First-principles data

EAM (force field) gives Co2Ag3Cu3 (Amm2, #38) an average volume per atom of 14 Å³ per atom.
AM05 gives Na4K2I5Cl (C2/m, #12) a CBM effective mass of 0.33 mₑ.
r2SCAN gives CsHgN3O6 (R3) (-1.5% biaxial strain in the (0001) plane) (remark: doubtful: two programs disagree under PBEsol) a CBM effective mass of 0.47 mₑ.
HSE06 gives Cu2CdGeS2Te2 (Fmm2) (+1.5% uniaxial strain along [001]) a maximum first-shell Cd–neighbour separation r_max of 2.787 Å.
r2SCAN predicts that Mo2RuNiSi2 (P-4m2) has a density of 7.426 g/cc and a mean nearest-neighbour (NN) spacing of 2.431 Å.
WC gives Nb2Cr2CN2 (Imm2, #44) a DOS near EF (about ±0.2 eV) of 0.549 states/eV per atom, a spin polarization near EF of 20.19 % and a maximum local spin moment of 2.264 Bohr magnetons.
HSE06+D3 predicts that C9H8BrNS (P-1, #2) has a mean nearest-neighbour (NN) spacing of 1.211 Å, a minimum first-shell distance around Br of 1.871 Å and a maximum first-shell Br–neighbour separation r_max of 1.871 Å.
CAM-B3LYP gives Mg6TiO8 (Fm-3m) (+2% uniaxial strain along [001], other dimensions held) a lowest q = 0 optical phonon frequency ν_opt (minus sign if imaginary) of 175.2 1/cm.
PBEsol gives SrNi2GaAl (I-4m2) a ΔHf of -0.3 eV per atom.
HSE06 gives Cu2Cr3VS8 (R-3m) a DOS near EF (about ±0.4 eV) of 0.231 states/eV per atom, a spin polarization near EF of 51.88 % and a maximum local spin moment of 2.955 Bohr magnetons.
PET-OMat-S (machine-learned potential) predicts that HfTiRuNi (P4mm) has a lowest q = 0 optical phonon frequency ν_opt (minus sign if imaginary) of 103.9 1/cm.
HSE06 predicts that KNbO3 (P4mm) (-1% biaxial strain in the (110) plane) has a CBM effective mass of 0.42 mₑ.